Compound; Symmetry; Functional; Result
FeMoTa₄(010); Cmmm; DFT-r2SCAN; surface energy γ 3.0 J/m2
GeMg₃₁P₃₂Ru₃₂; Cm; DFT-r2SCAN; heat of formation -0.7 eV/atom
CuLaSi(112̄4); P6₃/mmc; DFT-r2SCAN; vacuum work function 3.2 eV
BaCoO₅Yb₂; Pnma; r2SCAN+U; heat of formation -2.9 eV/atom
MgS₃Zn₂; Cc; DFT-r2SCAN; "rigidity modulus 29 GPa; Young's modulus (Y) 77 GPa"
Bi₃₁NiO₃₂Se₁₆; P4mm; DFT-r2SCAN; heat of formation -1.0 eV/atom
Ba8Bi15NbO48; P312; DFT-r2SCAN; "density 6.75 g/cc; E_hull (compound itself excluded from the hull) 8 meV per atom; atomisation energy per atom 4.25 eV/atom"
Ag24FeP23S24; Cm; DFT-r2SCAN; "density 4.58 g/cc; E_hull (compound itself excluded from the hull) 69 meV per atom; atomisation energy per atom 3.23 eV/atom; DOS at the Fermi level 0.00 per eV per atom"